crystal  symmetry  system  theory  result
K2PaMoO6  I4/mmm  -  DFT-r2SCAN  volume per atom 14 A^3/atom
C2H6CdO6  P21/c  -  r²SCAN+rVV10 shifted to the HSE06 gap  refractive index at 42° from [001] at a wavelength of 589 nm 1.53; refractive index n along [010] at λ = 589 nm 1.53; 589 nm refractive index along an indicatrix axis inclined at 35° to a 1.61
Sr3PdZn3  C2/m  -  DFT-r2SCAN  ΔE<sub>f</sub> -0.4 eV atom⁻¹
ordered Cs<sub>0.5</sub>K<sub>0.5</sub>Se<sub>0.5</sub>S<sub>0.5</sub>  P3m1, trigonal  -  r²SCAN+rVV10  volume per atom 37 A^3/atom
Ca3La2Ag9  C222  -  DFT-r2SCAN  maximum ρλ over the transport axes 24.0 ×10⁻¹⁶ Ω m²
Rb<sub>2</sub>HgV<sub>2</sub>O<sub>7</sub>  R-3m, rhombohedral  -  DFT-r2SCAN  effective mass of electrons in the (001) plane 5.8 m_e; m<sub>e</sub>* along c 0.86 m_e
La<sub>3</sub>CuCo<sub>2</sub>O<sub>9</sub>  P-3c1, trigonal  -  r²SCAN+U shifted to the HSE06 gap  ordinary refractive index at 589 nm 2.28; RI at 589 nm (along c) 3.50
BaPt<sub>3</sub>GeSi  Cmcm, orthorhombic  -  DFT-r2SCAN  Ge 4p orbital occupancy per atom 3.0; centre of gravity of the occupied Ge 4p states with respect to the Fermi energy -3.77 eV; Si 3p orbital occupancy per atom 2.9; centre of gravity of the occupied Si 3p states with respect to the Fermi energy -4.38 eV
Sr2GaSbTe5  Cmc21  -  r²SCAN+rVV10  elastic shear modulus 18.3 GPa; elastic modulus (E) 47.1 GPa; Poisson's coefficient ν 0.29; D<sub>calc</sub> 5.64 g/cm³; bulk modulus of elasticity 36.4 GPa; A^U 1.1
ScCrIr<sub>2</sub>Sb<sub>2</sub>  Pmn2<sub>1</sub>, orthorhombic  121Sb Mössbauer spectrum  DFT-r2SCAN  average isomer shift relative to InSb 2.24 mm/s
Zr<sub>3</sub>Rh<sub>2</sub>Sn<sub>3</sub>  P-62m, hexagonal  -  DFT-r2SCAN  maximum ρλ over the transport axes 25.0 ×10⁻¹⁶ Ω m²
Cu<sub>4</sub>Zn<sub>2</sub>Ga<sub>3</sub>  C2/m, monoclinic  -  DFT-r2SCAN  volume per atom 14 A^3/atom
CaRhAs2  P4/nmm  -  DFT-r2SCAN  intensity reflection coefficient at 450 nm 48 %; intensity reflection coefficient at 550 nm 53 %; intensity reflection coefficient at 633 nm 49 %; intensity reflection coefficient at 650 nm 52 %
Ti<sub>2</sub>WFe  P4/mmm, tetragonal  -  DFT-r2SCAN  Ti-projected spin moment magnitude from a calculation with spin-orbit coupling 0.47 μ_B; Fe-projected spin moment magnitude from a calculation with spin-orbit coupling 2.02 μ_B
MnZrSe<sub>3</sub>  P2<sub>1</sub>/m, monoclinic  -  r²SCAN+rVV10  elastic shear modulus 25.4 GPa; elastic modulus (E) 65.0 GPa; Poisson's coefficient ν 0.28; D<sub>calc</sub> 5.45 g/cm³; bulk modulus of elasticity 48.4 GPa; A^U 0.90
Y2Zn15Al2  R-3m  -  DFT-r2SCAN  avg. Bader vol. (Y) 16.4 Å³; avg. Bader vol. (Zn) 15.6 Å³; avg. Bader vol. (Al) 14.6 Å³